crystal	system	method	remark	log₁₀ of the desorption rate coefficient in s⁻¹ at 200 °C	log₁₀ of the desorption rate coefficient in s⁻¹ at 300 °C	log₁₀ of the desorption rate coefficient in s⁻¹ at 400 °C
RhCp(CO)2 adsorbed on Rh(211)	-	detailed balance with unit sticking on RPBE//rev-vdW-DF2	the same calculation in rev-vdW-DF2 missed its lab check on binding energies; a bond is so stretched that an adsorbate may be little more than its pieces	-9.0	-4.2	-0.8
NH3 adsorbed on Si-terminated HfSi(210) (axes b < c < a)	-	detailed balance with unit sticking on optB88-vdW//rev-vdW-DF2	the same calculation in rev-vdW-DF2 missed its lab check on binding energies	2.1	4.3	5.9
cyclo[CH2CH2CH2CH2CH2CH2CHCH] ring adsorbed on Si-terminated PtSi(011) (b < a < c setting)	-	detailed balance with unit sticking on optB88-vdW//rev-vdW-DF2	the same calculation in rev-vdW-DF2 missed its lab check on binding energies	-1.0	2.4	4.7
MoO2F2 adsorbed on Mo(321)	-	detailed balance with unit sticking on r²SCAN+rVV10//rev-vdW-DF2	the same calculation in rev-vdW-DF2 missed its lab check on binding energies; some starts fell apart, so it may be short-lived	-43.6	-32.8	-25.3
cyclo[C(CH2)CHCHCHCH] adsorbed on Ru(0001)	-	detailed balance with unit sticking on r²SCAN+rVV10//rev-vdW-DF2	the same calculation in rev-vdW-DF2 missed its lab check on binding energies	-26.6	-18.7	-13.3
EtCpH adsorbed on the Ir(211) surface	EtCpH: 1-ethylcyclopentadiene	detailed balance with unit sticking on optB88-vdW//rev-vdW-DF2	the same calculation in rev-vdW-DF2 missed its lab check on binding energies	-16.6	-10.4	-6.1
CoCp2 adsorbed on Al/Co-terminated CoAl(110)	-	detailed balance with unit sticking on optB88-vdW//rev-vdW-DF2	the same calculation in rev-vdW-DF2 missed its lab check on binding energies; the program warned about an electronic state	5.7	8.0	9.5
AlH2(EtCp) adsorbed on Al/Ni-terminated NiAl(110)	-	detailed balance with unit sticking on r²SCAN+rVV10//rev-vdW-DF2	the same calculation in rev-vdW-DF2 missed its lab check on binding energies; some starts fell apart, so it may be short-lived	-11.0	-6.0	-2.6